formula	symmetry	theory	result
Hf-Zr-Mo-Al compound HfZr2MoAl3	P-6m2	r2SCAN meta-GGA	ρ 7.04 g/cm³; formation energy ΔE_cp relative to the most competing phases 158 meV atom⁻¹; cohesive energy E_c 5.19 eV/atom; total DOS at the Fermi energy 0.46 per eV per atom
titanium iridium phosphide (TiIrP)	Pnma	GGA-PBE	ρ 10.68 g/cm³; formation energy ΔE_cp relative to the most competing phases -94 meV atom⁻¹; cohesive energy E_c 6.42 eV/atom; total DOS at the Fermi energy 0.24 per eV per atom
Pd2CuCd	P4/mmm	r2SCAN meta-GGA	ρ 10.75 g/cm³; formation energy ΔE_cp relative to the most competing phases -6 meV atom⁻¹; cohesive energy E_c 3.60 eV/atom; total DOS at the Fermi energy 0.23 per eV per atom
KPdRhF6	P4mm	HSE06 hybrid DFT	ρ 4.23 g/cm³